Computed values

tetragonal BiPd₄BaP₂ (space group P4/mmm, No. 123)
functional: r2SCAN
DOS at EF with SOC: 0.58 per eV per atom

Sr2AuGe (space group P4/mmm)
functional: r2SCAN
interband ε2 at 3 eV: 7.1
interband ε2 at 5 eV: 4.3